Calculated properties

hydroxyl-terminated monoclinic HfO2 (-111) (terminal OH: 2.3 nm⁻², bridging OH: 2.3 nm⁻², H2O: 2.3 nm⁻²), surface Hf atom (bonded to 7 O; 2.0 Å below the adsorbate-free surface's top heavy atom) beside intact adsorbed Hf(NMe2)4, adsorbed at an areal density of 0.76/nm² / HSE06 ΔSCF on r²SCAN+rVV10 geometries (remark: its lab check passed, but had no case like this; its calibration, in a metal, may not carry over; at best metastable, as a reacted form is lower; a bond of the surface opens; less sure for a transition metal in a compound) / Hf 4f7/2 binding energy (referenced to the vacuum level of the adsorbate-free surface, calibrated to one measured line): 21.10 eV